DFT results

gas-phase electron-impact dissociative ionization RhOI + e⁻ → I⁺ + RhO + 2e⁻ / r2SCAN-D4//ωB97X-D3(BJ) (remark: not checked against measurements; includes a large, rough spin-orbit shift) / thermochemical reaction threshold ΔE(0 K) 12.90 eV
gas-phase reaction ZnH(CF3) → Zn(CF3) + H / ωB97M-V//PBE0-D3(BJ) / ΔH_diss(298 K) of the bond 332.9 kJ/mol / Gibbs free energy of reaction at 298 K and 1 bar 298 kJ/mol / Gibbs free energy of reaction at 500 K and 1 bar 274 kJ/mol / Gibbs free energy of reaction at 700 K and 1 bar 249 kJ/mol
gas-phase dissociation Ti(iPr)(OMe)3 → Ti(iPr)(OMe)2 + OCH3 / r2SCAN-D4//ωB97X-D3(BJ) (remark: not checked against measurements) / BDE at 0 K 4.49 eV
an isolated pair of neutral O and V atoms, lowest electronic state found, classical scattering by the repulsive part of the potential, by centre-of-mass energy / scalar-relativistic MP2 (remark: not checked against measurements) / diffusion cross section at 100 eV 1.95 Å² / diffusion cross section at 300 eV 1.18 Å² / diffusion cross section at 1000 eV 0.576 Å² / diffusion cross section at 3000 eV 0.237 Å²
gas-phase ion-pair formation e⁻ + SiH(OMe)3 → SiH(OMe)2⁺ + OCH3⁻ + e⁻ / PBE0-D3(BJ)//ωB97X-D3(BJ) (remark: not checked against measurements) / thermochemical reaction threshold ΔE(0 K) 9.97 eV
bixbyite In2O3 (space group Ia-3), N on O's site next to Si on In's site, charge 0, C1 symmetry, atom: the defect's N, with 1 Si, 3 In and 1 O as neighbours / r2SCAN (remark: the structure may be metastable in r2SCAN) / on-site force constant along the stiffest axis (all other atoms fixed) 32.4 eV/Å² / second-largest eigenvalue of the single-atom Hessian (all other atoms frozen) 12.7 eV/Å² / minimum principal value of the onsite force-constant tensor Φii (all other atoms clamped) 12.5 eV/Å²
CH3CHCH adsorbed on Si-terminated NbSi2(10-12) / RPBE//rev-vdW-DF2 (remark: the same calculation in rev-vdW-DF2 missed its lab check) / formation energy relative to CH4(g) and H2(g) 2.89 eV
Cl substituting for Al at the Σ5 (210)[001] symmetric tilt grain boundary in L1_2-Al3Sc, A = 1.12 nm² per solute / RPBE (remark: not checked against measurements) / free-surface minus interface segregation energy per solute atom (Rice-Wang, negative = embrittling), with the solute at its as-cleaved surface site -1.93 eV
bare Mo(110) surface, reaction AlMe2(OiPr) → AlMe2* + OiPr* (AlMe2(OiPr) = isopropoxodimethylaluminium), 1.12 nm² periodic slab model / RPBE//r2SCAN+rVV10 (remark: r2SCAN+rVV10 missed its lab check on barriers; a lower path may exist; other bonds change too) / activation energy from the adsorbed state 0.57 eV / saddle-point energy relative to the isolated reactants -0.24 eV / max ΔE‡ from a minimum on the path 0.50 eV
Sc- and Nb-codoped o-ZrO2 (Pca2₁), Sc at 3.12% and Nb at 3.12% of the cation sublattice, σ = 0, Zr30ScNbO64 SQS (one configuration), monodomain, direction 1 = longest axis, direction 3 = +P defined from the fluorite structure / PBEsol (remark: not checked against measurements) / C11 360 GPa / C22 372 GPa / C33 362 GPa / C23 124 GPa / C13 109 GPa / C12 142 GPa
gas-phase dissociative ionization e⁻ + Ir(MeCp)(C2H4) → Ir(MeCp)⁺ + C2H4 + 2 e⁻ / PBE0-D3(BJ)//ωB97X-D3(BJ) (remark: not checked against measurements) / thermochemical reaction threshold ΔE(0 K) 9.34 eV
HCl adsorbed on TiN(111), with a full layer of F in the places of the next N, coverage 1.08 per nm², intact / r2SCAN+rVV10 (remark: not checked against measurements; an idealized termination) / adsorption energy (negative if bound) -0.15 eV
B-O bond breaking by H2O, with assistance from H3PO4, in the water-solvated B(OH)2-OB(OH)2 cluster model of B2O3, microsolvated by 3 extra waters, 1 mol/L etchant, associative route / ωB97M-V/C-PCM//B3LYP-D4 (remark: this method missed its lab check) / largest free energy barrier at 25 °C measured from the reactants or any preceding minimum 41.7 kJ/mol / log10(k_Eyring/s⁻¹) per bond at 25 °C with 1 mol/L etchant 5.5
amorphous-phase InGaZnO4, In atom (neighbours O at 2.12, 2.13, 2.18 and 2.24 Å; nearest metal Ga at 2.79 Å; 1.79 Å from the defect) with the most spin in its sphere at an O vacancy holding one H (charge 0; as H on metal; the missing O was bonded to 1 In, 1 Ga and 1 Zn; nearest metals Ga at 1.6 Å, In at 1.8 Å, Ga at 2.6 Å, Ga at 3.5 Å and Ga at 3.6 Å) / r2SCAN (remark: not checked against measurements; a learned potential made the glass; the structure isn't a minimum in HSE06; this method's Ga and In couplings were 30 to 70% too small in two measured radicals; the isotropic part lacks core polarization; this form is never the stable one in HSE06) / ¹¹⁵In isotropic hyperfine coupling constant 2115 MHz / smallest-magnitude principal value of the ¹¹⁵In hyperfine tensor 2032 MHz / principal hyperfine parameter Aii of ¹¹⁵In (second largest in magnitude) 2038 MHz / ¹¹⁵In hyperfine coupling tensor principal component (largest in magnitude) 2276 MHz
reaction Al(N(CH3)2)I2* → AlI2* + N(CH3)2* on Al-terminated θ-CuAl2(001) / r2SCAN+rVV10//rev-vdW-DF2 (remark: this method puts whole depositions too far uphill) / energy change of the surface reaction, each species adsorbed on its own 0.28 eV
amorphous Si3N4 with 4.3×10¹⁴ cm⁻² NH2 and 4.3×10¹⁴ cm⁻² NH, reaction N-H* + MoO2Cl2 → N-MoO2Cl* + HCl at a full inhibitor layer of benzotriazole (bound by benzotriazole + NH2* → C6H4N3* + NH3; 3.4 per nm²), less one molecule per cell,, 1.16 nm² supercell, gas pressure 10 Pa / transition-state theory on rev-vdW-DF2//r2SCAN+rVV10 (remark: not checked against measurements; its edge-sharing tetrahedra may be unusually reactive; one patch of a glass that a learned potential made; the slab has a lower form; with estimated vibrations) / log10 of the net turnover frequency in s⁻¹ at 250 °C, neglecting competing reactions -5.7 / log10 of the net turnover frequency in s⁻¹ at 400 °C, neglecting competing reactions -4.5 / log10 of the net turnover frequency in s⁻¹ at 550 °C, neglecting competing reactions -3.7